{"formula": "WRh", "sg": "P4/mmm", "xc": "DFT-PBE", "lowest optical phonon at the zone centre (negative if imaginary) [cm⁻¹]": 134.2}
{"formula": "Cd5Mg3Te8", "sg": "Cm", "xc": "PET-OMAD-S (machine-learned potential)", "lowest optical phonon at the zone centre (negative if imaginary) [cm⁻¹]": 22.42}
{"formula": "LiCaIn2", "sg": "F-43m", "xc": "PET-MAD-S 1.6 (machine-learned potential)", "lowest optical phonon at the zone centre (negative if imaginary) [cm⁻¹]": 101.1}
{"formula": "TaCrN2", "sg": "P-6", "xc": "PET-OMat-S (machine-learned potential)", "lowest optical phonon at the zone centre (negative if imaginary) [cm⁻¹]": 108.2}
{"formula": "SnHfO4", "sg": "P-421m", "xc": "DFT-PBE", "lowest optical phonon at the zone centre (negative if imaginary) [cm⁻¹]": 99.13, "mean electronic relative permittivity": 4.594, "long-wavelength refractive index (mean over directions)": 2.143, "birefringence (extraordinary less ordinary index)": 0.127}
{"formula": "Na3Y3Se5S", "sg": "Cm", "case": "under 2 GPa", "xc": "DFT-r2SCAN", "lowest optical phonon at the zone centre (negative if imaginary) [cm⁻¹]": 87.19, "mean electronic relative permittivity": 5.394, "long-wavelength refractive index (mean over directions)": 2.323}
{"formula": "GaAlNSb", "sg": "R3m", "xc": "DFT (LDA)", "lowest optical phonon at the zone centre (negative if imaginary) [cm⁻¹]": 51.17}
{"formula": "3R-MoSSe", "sg": "R3m", "xc": "r²SCAN+D3(BJ)", "lowest optical phonon at the zone centre (negative if imaginary) [cm⁻¹]": 209.9}
{"formula": "HgZnS2", "sg": "P6_3mc", "case": "under uniaxial strain of +1.6% in the [11-20] direction", "xc": "WC", "lowest optical phonon at the zone centre (negative if imaginary) [cm⁻¹]": 19.37}
{"formula": "WNbIrPt", "sg": "Pmm2", "xc": "MACE-MPA-0 (machine-learned potential)", "lowest optical phonon at the zone centre (negative if imaginary) [cm⁻¹]": 74.55}
{"formula": "lead metaantimonate (PbSb2O6)", "sg": "R-3m", "xc": "MACE-MPA-0 (machine-learned potential)", "lowest optical phonon at the zone centre (negative if imaginary) [cm⁻¹]": 35.64}
{"formula": "Na3Hg", "sg": "Fm-3m", "case": "under 6 GPa", "xc": "DFT-PBEsol", "lowest optical phonon at the zone centre (negative if imaginary) [cm⁻¹]": 107.9}
{"formula": "fluorite-type cobalt disilicide", "xc": "DFT (LDA)", "lowest optical phonon at the zone centre (negative if imaginary) [cm⁻¹]": 344.6}
{"formula": "gallium niobate (GaNbO4)", "sg": "Cmmm", "xc": "DFT-PBE", "lowest optical phonon at the zone centre (negative if imaginary) [cm⁻¹]": -55.30}
{"formula": "ScAlN2", "sg": "P-6m2", "case": "with the lattice vectors of GaAlN2", "xc": "DFT-PBE", "lowest optical phonon at the zone centre (negative if imaginary) [cm⁻¹]": -372.4}
{"formula": "In2Ga3AlN6", "sg": "Pm", "xc": "GFN1-xTB (tight binding)", "lowest optical phonon at the zone centre (negative if imaginary) [cm⁻¹]": 65.89}
{"formula": "Cs2CuInI6", "sg": "Fm-3m", "xc": "DFT-PBE", "lowest optical phonon at the zone centre (negative if imaginary) [cm⁻¹]": 10.47}
{"formula": "alpha-titanium", "sg": "P6_3/mmc", "case": "biaxially strained by +2.4% in the (0001) plane", "xc": "MEAM (force field)", "lowest optical phonon at the zone centre (negative if imaginary) [cm⁻¹]": 177.1}
{"formula": "LGSe (LiGaSe2)", "sg": "Ibam", "xc": "MACE-MPA-0 (machine-learned potential)", "lowest optical phonon at the zone centre (negative if imaginary) [cm⁻¹]": 67.85}
{"formula": "Sr2ZrSnO6", "sg": "P4/mmm", "case": "on the lattice of Ba2ZrSnO6", "xc": "DFT (LDA)", "lowest optical phonon at the zone centre (negative if imaginary) [cm⁻¹]": -146.0}
{"formula": "germanium telluride (GeTe)", "case": "sheet, -1% in-plane biaxial strain", "xc": "DFT-PBEsol", "lowest optical phonon at the zone centre (negative if imaginary) [cm⁻¹]": 45.07}
{"formula": "Li2Zn2AlSb", "sg": "R3m", "xc": "MACE-MPA-0 (machine-learned potential)", "lowest optical phonon at the zone centre (negative if imaginary) [cm⁻¹]": -36.60}
{"formula": "LiAgIn2Se4", "sg": "I-4", "xc": "PET-OMAD-S (machine-learned potential)", "lowest optical phonon at the zone centre (negative if imaginary) [cm⁻¹]": 43.29}
{"formula": "Cd2SSe", "sg": "P3m1", "xc": "DFT-r2SCAN", "lowest optical phonon at the zone centre (negative if imaginary) [cm⁻¹]": 37.74}
{"formula": "YSc2In2N5", "sg": "Imm2", "xc": "DFT-PBEsol", "lowest optical phonon at the zone centre (negative if imaginary) [cm⁻¹]": 100.5}
{"formula": "GaAlNP", "sg": "P3m1", "case": "under uniaxial strain of +1.2% in the [11-20] direction", "xc": "PET-OMat-S (machine-learned potential)", "lowest optical phonon at the zone centre (negative if imaginary) [cm⁻¹]": 108.5}
{"formula": "LiRh", "sg": "P-6m2", "case": "biaxially strained by -1% in the (0001) plane", "xc": "DFT (LDA)", "lowest optical phonon at the zone centre (negative if imaginary) [cm⁻¹]": 189.9}
{"formula": "Ta5AlSiC3", "sg": "R3m", "xc": "SevenNet-l3i5 (machine-learned potential)", "lowest optical phonon at the zone centre (negative if imaginary) [cm⁻¹]": 47.07}
{"formula": "CaGa2", "sg": "P6_3/mmc", "case": "biaxially strained by +1% in the (0001) plane", "xc": "DFT-PBEsol", "lowest optical phonon at the zone centre (negative if imaginary) [cm⁻¹]": 108.3}
{"formula": "wurtzite aluminum nitride", "sg": "P6_3mc", "case": "(0001) biaxial strain, ε∥ = -2.4%, ε⊥ = 0", "xc": "DFT (LDA)", "lowest optical phonon at the zone centre (negative if imaginary) [cm⁻¹]": 229.4}
{"formula": "nickel(III) phosphate (NiPO4)", "sg": "P3_121", "xc": "MACE-MPA-0 (machine-learned potential)", "lowest optical phonon at the zone centre (negative if imaginary) [cm⁻¹]": 38.15}
{"formula": "Hg2BiI", "sg": "P3m1", "xc": "SevenNet-0 (machine-learned potential)", "lowest optical phonon at the zone centre (negative if imaginary) [cm⁻¹]": 15.90}